Computed values

crystal	space group	case	functional	remark	result
In2Al2PAsSb2	Amm2	-	PBEsol	-	energy of formation -0.17 eV per atom
AgSbS3	C2/m	-	r2SCAN	-	density of states within about 0.4 eV of the Fermi level 0.394 states/eV per atom
Sn5S2Se8	C2/m	-	rev-vdW-DF2	doubtful	mean electron mass 0.29 electron masses
Mg2ZnWO6	R3	-	r2SCAN	-	lattice constant a 5.162 Å; lattice constant c 13.83 Å
ZnMg4Sr	Pmma	-	rev-vdW-DF2	-	density of states within about 0.4 eV of the Fermi level 0.498 states/eV per atom
AgCo2	P-3m1	-	EAM (force field)	-	lowest optical phonon at the zone centre (negative if imaginary) 51.85 cm⁻¹
VMo3Te8	Pmm2	neutral Te vacancy (Vac_Te) (site 3 of 4), 24-atom cell, chemical potentials of the pure elements	LDA	doubtful: it includes the strain energy of another functional's geometry	defect formation energy 2.28 eV
cubic antiperovskite Ca3GeO	-	Na at the Ca position (Na_Ca), on 1 of 24 sublattice sites	WC	-	theoretical gap between filled and empty levels 0.000 eV
Cu2NiIr (110) surface	P4mm	film thickness 7.4 Å	r2SCAN	-	density of states within about 0.2 eV of the Fermi level 0.970 states/eV per atom
Cu2ScYO2TeSe	Imm2	-	r2SCAN	-	energy of mixing from YScCu2O2Se2 and YScCu2O2Te2 in the P4mm structure 9.315 meV/atom
Tl2TeCl2Br4 (001) surface	C2/m	film thickness 12.1 Å	r2SCAN	-	electron affinity 4.17 eV
MoTaN	P4/nmm	Zr at the Ta position (Zr_Ta), on 1 of 8 sublattice sites	HSE06	-	substitution energy -1.26 eV